Cu3Ca2O5 (Cmmm, no. 65), silver replacing calcium, on 1 of 8 sublattice sites / r²SCAN / substitution energy E_sub: 6.37 eV
Mg2CaP2O8 (10-11) (P-3, no. 147), 7.7-Å-thick slab / HISS / theoretical E_gap: 7.00 eV
cubic CdCsCl3, neutral cesium vacancy, 35-atom host supercell, chemical potentials taken from the elemental phases / r²SCAN / ΔEf: 6.21 eV
Cr4LaSe8 (R-3m, no. 166), neutral hydrogen in an interstitial position, 26-atom host supercell / PBEsol / average DOS within approximately ±0.4 eV of the Fermi level: 0.317 states/eV per atom / spin polarization ratio near the Fermi energy: 85.34 % / total spin moment ms of the cell: 23.01 μB / maximum local spin moment: 2.829 μB
MoBaF6, thin (11-20)-oriented layer, film thickness ~11 Å, plane indexed on the ordered lattice, H replacing the outermost F atoms / r²SCAN / conduction band minimum below the vacuum level: 5.20 eV
MnMg2BaSe4 (Cmcm, no. 63), neutral krypton in an interstitial position, 32-atom host supercell / r²SCAN / total spin moment ms of the cell: 0.000 μB / maximum local spin moment: 4.301 μB
Sn3PdLa3Ge2 (P31m, no. 157), neutral antisite palladium on the germanium sublattice, 27-atom host supercell, chemical potentials taken from the elemental phases / GAM (remark: doubtful: it includes the strain energy of another functional's geometry) / ΔEf: -0.10 eV
Al4PtRh3 (110) (P4/mmm, no. 123), 6.2-Å-thick slab / r2SCAN+SOC / work function: 4.87 eV
ZrHfS2Se2 (C2/m, no. 12), nanosheet, N = 2 layers / SCAN+rVV10 / E_vac − E_VBM: 6.22 eV
Ag6Au2Sb, thin (010)-oriented layer, with a thickness of about 13 Å, orientation given in the ordered crystal's own axes / mBEEF / theoretical E_gap: 0.00 eV
CdHg4S2Se3 (Imm2), (010) surface, 8.5 Å film / SOGGA / conduction band minimum below the vacuum level: 4.69 eV
Cr2Ta (Fd-3m, no. 227), zirconium replacing chromium, on 1 of 16 sublattice sites / r²SCAN / unit cell dimension a: 6.965 angstrom / mean dopant–neighbour distance over the 6 closest atoms: 2.575 angstrom / change in cell volume per atom: 3.130 %
Cu2AgInCo (Cmcm, no. 63) / PBEsol / E_form: 0.15 eV per atom
KBO2 (R-3c, no. 167), tin replacing boron, on 1 of 12 sublattice sites / MACE-MPA-0 (machine-learned potential) / substitution energy E_sub: 4.61 eV
WYO4 (C2/c, no. 15) / r²SCAN / mean atomic volume: 12.1 Å3/atom
K2Te5 (C2/m, no. 12), arsenic replacing tellurium (4-fold site), on 1 of 20 sublattice sites / r2SCAN+D4 (remark: doubtful) / substitution energy E_sub: 1.01 eV